Computed values

[mTASK] WRuAg2 (space group Ama2): mean density of states in a window of roughly ±0.2 eV centred on EF = 0.439 states/eV per atom
[PBE0] Rh2O3(II)-type In₂O₃, +4.5% (001) biaxial strain: theoretical direct gap Eg,dir = 2.668 eV [lab value: unstrained In2O3 (Ia-3): band gap = 2.6 eV]
[DFT-PBEsol] I1 Mg1 O6 Tl1 (space group P312), external pressure of 4 GPa: theoretical direct gap Eg,dir = 0.814 eV
[WC] C1 S2 Y4 (space group Cmmm): mean density of states in a window of roughly ±0.2 eV centred on EF = 0.561 states/eV per atom